DFT results

Zr3AlC (zirconium aluminum carbide) in Pm-3m / HSE (remark: doubtful: the average over energy may be far from the value at the Fermi level itself, and can even change the other way) / near-Fermi-level density of states (DOS, window half-width ≈ 0.4 eV): 0.379 states/eV per atom
Co2ZrGe2 (cobalt zirconium germanide) in I4/mmm / WC / near-Fermi-level density of states (DOS, window half-width ≈ 0.4 eV): 0.739 states/eV per atom